First-principles data

r2SCAN+rVV10 gives polar orthorhombic (Pca21) Hf$_{0.5}$Zr$_{0.5}$O$_{2}$ with Co on 3.12% of the cation sites and compensating vacancies on 1.56% of the O sites (fully relaxed, single Zr$_{16}$Hf$_{15}$CoO$_{63}$ SQS) a mean Bader charge of Co of 1.36 e, a mean Bader charge of Hf of 2.73 e, a mean Bader charge of Zr of 2.69 e and a mean Bader charge of O of -1.35 e.